Calculated properties

## SrCaMgP2 in Cmc2_1, #36
GLLB-SC results
electronic band gap (DFT, GLLB-SC): 2.60 eV

## Cs3Ag3As2 in R-3m, #166
GLLB-SC results
electronic band gap (DFT, GLLB-SC): 2.921 eV

## YAlTe3 in Cmc2_1, #36
GLLB-SC results
electronic band gap (DFT, GLLB-SC): 2.00 eV

## YAs3Te6 in P21/m
GLLB-SC results
electronic band gap (DFT, GLLB-SC): 0.42 eV